* (110) TiTaMo$_2$ surface in P4mm, 11.1 Å film: HSE06 work function 4.62 eV
* (100) LaYBC$_2$ surface in I4mm, 5.6 Å film: HSE12 (remark: doubtful: the cell's symmetry or starting geometry may have kept it from a lower structure) work function 3.89 eV
* (11$\bar{2}$0) BaNiGe$_2$ surface in R$\bar{3}$m, 14.2 Å film: PBEsol work function 3.26 eV
* (10$\bar{1}$0) HfN surface in P6$_3$/mmc, 10.8 Å film: HSE06 work function 3.89 eV [lab value: HfN (Fm-3m): work function 3.7 eV]
* (110) Y$_5$Bi$_4$Se surface in I4/m, 20.6 Å film: vdW-DF2 work function 4.06 eV
* SrNiGe2 in Cmmm, (100) surface, 6.2 Å film: r2SCAN work function 3.70 eV
* (110) MgZrNi$_2$ surface in Fm$\bar{3}$m, 4.4 Å film: PBEsol work function 3.74 eV
* Hf2CSe in P63/mmc, (11-20) surface, 8.5 Å film: HSE06 work function 3.73 eV